Calculated properties

Crystal  Symmetry  Case  Theory  Remark  Electron affinity [eV]
CdZn4SeTe4  R3m  (11-20) surface, 8.6 Å film  r2SCAN  -  3.46
orthorhombic BaVS3(110)  -  d_slab = 23.0 Å  HSE06  doubtful  3.91
Cs2Al2P2S  C2/m  (010) surface, 9.9 Å film  HISS+SOC  -  1.69
Mg2CdZnS4(010)  Cm, No. 8  d_slab = 9.9 Å  HSE06  -  3.20
Pb4CdS5(100)  Immm, No. 71  d_slab = 4.1 Å  PBEsol  doubtful: the cells may differ in a second way, such as a distortion that only some of them made, so their differences needn't come from the stated change  3.22
Ge5S2Se2Te(010)  Cm, No. 8  d_slab = 3.9 Å  SG4  -  3.81
ordered Hg0.25Zn0.75Se(11-20)  P3m1, No. 156  d_slab = 8.1 Å  r2SCAN  -  4.03
SrH2S2  P-3m1, No. 164  two-dimensional structure, 1-layer  HSE06+D3  -  1.09
SiSb2Te4  R-3m  sheet, 2 layers  optPBE-vdW  -  4.36
TlF  Pbcm, No. 57  two-dimensional structure, 2-layer  r2SCAN+rVV10  -  2.36
ScBiSe3(010)  P21/m, No. 11  d_slab = 7.9 Å  PBEsol  -  4.40
Ag3Te(0001)  P63/mmc, No. 194  d_slab = 4.7 Å  r2SCAN+SOC  -  4.03